First-principles data

BLYP predicts that SnGeMo2O8 (Imm2) (remark: not the ground state; doubtful: it includes the strain energy of another functional's geometry) has an E_form of -1.62 eV atom⁻¹.